[optB88-vdW//r2SCAN+rVV10] clean W(110), reaction Ru(EtCp)2 → C14H17Ru* + H* (by C-H scission; Ru(EtCp)2 = bis(ethylcyclopentadienyl)ruthenium), 1.13 nm² periodic slab model (remark: r2SCAN+rVV10 missed its lab check on barriers; crowded by its periodic images): apparent activation energy relative to the separated reactants = -3.12 eV